Computed values

| Compound | Symmetry | Case | Method | Remark | Result |
|---|---|---|---|---|---|
| Y₂GaSi₂ | P4/mbm | Zn replacing Ga, 1 out of 6 | HISS | - | DOS near E_F (about ±0.4 eV) 0.265 states/eV per atom |
| Zr3Pd2Zn | P4mm | - | HSE06 hybrid DFT | - | DOS near E_F (about ±0.4 eV) 0.629 states/eV per atom |
| D022 NbPd₃ | I4/mmm | Sc replacing Pd (site 1 of 2), 1 out of 27 | DFT (PBEsol) | - | DOS near E_F (about ±0.4 eV) 0.551 states/eV per atom |
| Mn₂Rh₃Ge | P3̄m1 | neutral Mn on the Rh site (next to 2 Ge and 6 Mn), supercell size: 36 atoms | AM05 | doubtful | DOS near E_F (about ±0.4 eV) 0.474 states/eV per atom; spin polarization around the Fermi energy 54.08 %; net spin magnetic moment per cell 51.99 Bohr magnetons; largest single-site spin moment (m_max) 3.571 Bohr magnetons |
| K₂ZrTaO₆ | Fm3̄m | - | r2SCAN+SOC | - | DOS near E_F (about ±0.4 eV) 0.479 states/eV per atom |
| ordered Ba₁.₅Sr₁.₅Mg | C2/m | - | BEEF-vdW | - | DOS near E_F (about ±0.4 eV) 1.292 states/eV per atom |
| Ti5Ge3 | P63/mcm | - | r2SCAN-L | - | DOS near E_F (about ±0.4 eV) 0.740 states/eV per atom |
| hexagonal Ni₃In | - | Nb replacing In, 1 out of 6 | HSE03 | - | DOS near E_F (about ±0.4 eV) 0.421 states/eV per atom; largest single-site spin moment (m_max) 0.684 Bohr magnetons |
| MoIr₃ | P6₃/mmc | Ag replacing Ir, 1 out of 18 | HSE06 hybrid DFT | - | DOS near E_F (about ±0.4 eV) 0.486 states/eV per atom |
| YScPt | P31m | Ti replacing Y, 1 out of 9 | HSE06 hybrid DFT | - | DOS near E_F (about ±0.4 eV) 0.690 states/eV per atom |
| Ta₄Mo₂RuCo | R3̄m | - | HSE06 hybrid DFT | - | DOS near E_F (about ±0.4 eV) 0.289 states/eV per atom; spin polarization around the Fermi energy 23.85 %; largest single-site spin moment (m_max) 1.833 Bohr magnetons |
| MnAl (manganese aluminum) | Pm3̄m | Mg replacing Al, 1 out of 16 | HSE06 hybrid DFT | - | DOS near E_F (about ±0.4 eV) 0.311 states/eV per atom; spin polarization around the Fermi energy -48.02 %; net spin magnetic moment per cell 59.79 Bohr magnetons; largest single-site spin moment (m_max) 3.963 Bohr magnetons |
| CaPd₂Au₄ | I4/mmm | Cd replacing Au, 1 out of 16 | TM | - | DOS near E_F (about ±0.4 eV) 0.354 states/eV per atom |
| HfSnS2Te2 | P-3m1 | neutral Te vacancy, 24-atom cell | optB88-vdW | - | DOS near E_F (about ±0.4 eV) 0.382 states/eV per atom |
| ScNi₆P₄ | P6̄m2 | neutral Sc on the Ni site (4-fold site), supercell size: 33 atoms | TASK | - | DOS near E_F (about ±0.4 eV) 0.457 states/eV per atom |
| Sr₇In₃O₂ | P2/m | - | r2SCAN meta-GGA | - | DOS near E_F (about ±0.4 eV) 0.419 states/eV per atom |